First-principles data

crystal  symmetry  case  theory  result
Na3CaFe2(PO4)3  No. 15  -  HSE06, on the structure from r²SCAN+U  electronic part of the relative permittivity (ε_el) 2.68
Mn4Ni3As4  No. 215  (2 1 0) slab  DFT (r2SCAN)  surface energy per unit area 1.24 J/m2
MgGa2Se2S2  No. 5  -  hybrid DFT (HSE06)  theoretical E_g 3.31 eV
CdIn3AsSe4  No. 160  -  DFT (r2SCAN)  electronic part of the relative permittivity (ε_el) 6.75